DFT results

* Al$_{5}$As$_{3}$InP$_{3}$ [P3m1], -1% biaxial strain in the (0001) plane: HSE06 hybrid DFT lowest optical phonon at the zone centre (negative if imaginary) 40.51 cm⁻¹
* FeNiPt$_{2}$ [P4/mmm]: HSE06 hybrid DFT lowest optical phonon at the zone centre (negative if imaginary) 102.6 cm⁻¹
* cadmium telluride [R3m]: r2SCAN meta-GGA lowest optical phonon at the zone centre (negative if imaginary) 21.12 cm⁻¹
* Hf$_{2}$Se$_{2}$Te$_{4}$Zr [P3m1], +1.6% uniaxial strain along [11-20], other dimensions held: r²SCAN+D3(BJ) lowest optical phonon at the zone centre (negative if imaginary) 16.12 cm⁻¹
* Hf2Ti2GeSi [P4mm]: GGA-PBEsol lowest optical phonon at the zone centre (negative if imaginary) 102.6 cm⁻¹
* MgScSi2 [P4/mmm]: AM05 lowest optical phonon at the zone centre (negative if imaginary) 141.6 cm⁻¹
* MoNi$_{5}$ [P$\bar{6}$2m]: HSE06 hybrid DFT lowest optical phonon at the zone centre (negative if imaginary) 130.5 cm⁻¹
* Lu$_{2}$N [R$\bar{3}$m], on the lattice of Sc2N: GGA-PBEsol lowest optical phonon at the zone centre (negative if imaginary) 123.9 cm⁻¹, resistivity from phonons at 300 K (in the basal plane) 14.94 μΩ cm, resistivity from phonons at 300 K (along c) 36.35 μΩ cm, electron-phonon coupling constant λ 0.318, electrons' mean free path at 300 K 7.093 nm
* nickel germanide [Pmmn]: r2SCAN meta-GGA lowest optical phonon at the zone centre (negative if imaginary) 95.67 cm⁻¹, electron-phonon coupling constant λ 0.233, electrons' mean free path at 300 K 11.61 nm
* Ag$_{2}$Ni$_{3}$Y [P6/mmm]: r2SCAN meta-GGA lowest optical phonon at the zone centre (negative if imaginary) -65.73 cm⁻¹
* AsNbZr [I4/mmm], +0.8% biaxial strain in the (001) plane: r2SCAN meta-GGA lowest optical phonon at the zone centre (negative if imaginary) 108.6 cm⁻¹
* ordered Si$_{0.5}$Ge$_{0.5}$ [P3m1], at 4.5 GPa: Tersoff (force field) lowest optical phonon at the zone centre (negative if imaginary) 71.89 cm⁻¹
* Sb3Se2 [R-3m]: HSE06 hybrid DFT lowest optical phonon at the zone centre (negative if imaginary) 33.13 cm⁻¹
* Br$_{4}$ClISc$_{2}$ [Cm]: vdW-DF3-opt1 lowest optical phonon at the zone centre (negative if imaginary) 50.51 cm⁻¹
* AuCu$_{3}$Pt$_{2}$ [P4/mmm]: DFT-LDA lowest optical phonon at the zone centre (negative if imaginary) 92.14 cm⁻¹
* NaSTl [P3m1]: GGA-PBEsol lowest optical phonon at the zone centre (negative if imaginary) 105.5 cm⁻¹, mean electronic relative permittivity 6.677, long-wavelength refractive index (mean over directions) 2.584, birefringence (extraordinary less ordinary index) -0.202
* ScInAl2N4 [P-4m2], at 10 GPa: r2SCAN meta-GGA lowest optical phonon at the zone centre (negative if imaginary) 112.5 cm⁻¹, mean lattice thermal conductivity at 300 K 68.41 W/(m K), lattice thermal conductivity across the c axis at 300 K 90.78 W/(m K), lattice thermal conductivity along the c axis at 300 K 23.68 W/(m K), mean lattice thermal conductivity at 300 K with a single isotope of each element 68.68 W/(m K)
* AlAs$_{4}$GaMgSn [I$\bar{4}$], at 3 GPa: N12 lowest optical phonon at the zone centre (negative if imaginary) 69.53 cm⁻¹
* A15 trivanadium silicide, +1.6% uniaxial strain along [111], other dimensions held: HSE06 hybrid DFT lowest optical phonon at the zone centre (negative if imaginary) -285.3 cm⁻¹
* A15 IrTi$_{3}$ [Pm$\bar{3}$n], +1.2% biaxial strain in the (001) plane: SevenNet-l3i5 (machine-learned potential) lowest optical phonon at the zone centre (negative if imaginary) 85.76 cm⁻¹
* SiBr3 [R-3]: SevenNet-l3i5+D3(BJ) (machine-learned potential) lowest optical phonon at the zone centre (negative if imaginary) 25.45 cm⁻¹
* Ti2Si3C5 [P3m1], on the lattice of W2Si3C5: HSE06 hybrid DFT lowest optical phonon at the zone centre (negative if imaginary) 46.63 cm⁻¹
* CdZnSi2SbP3 [P1], at 2 GPa: r2SCAN meta-GGA lowest optical phonon at the zone centre (negative if imaginary) 69.45 cm⁻¹
* CoRhTiZn [F$\bar{4}$3m], at 20 GPa: GGA-PBEsol lowest optical phonon at the zone centre (negative if imaginary) 253.3 cm⁻¹